Simulation summary

freestanding (100)-oriented HfO2 thin film 6 cation layers thick, cut from the ferroelectric orthorhombic Pca2_1 phase, polar axis c, 1×2 cell, bare, doped with 1 Si for Hf per 51 Å² cell, dopants in the outermost cation layer
functional: PBEsol on r²SCAN+rVV10 geometries
remark: the same calculation in r2SCAN+rVV10 missed its lab check; the doped film is only metastable; includes the doped film's leaving its phase with the dopants in the middle
segregation energy relative to the film center (negative = favorable): -0.396 eV per Si

a free-standing (101) film of 6 cation layers cut from tetragonal (P42/nmc) Hf0.5Zr0.5O2, indexed on a 3.6 × 3.6 × 5.2 Å cell, Hf and Zr in alternate planes, bare, doped with 1 Si for Hf per 45 Å² cell, dopants in the second cation layer
functional: LDA on r²SCAN+rVV10 geometries
remark: the same calculation in r2SCAN+rVV10 missed its lab check
segregation energy relative to the film center (negative = favorable): 0.008 eV per Si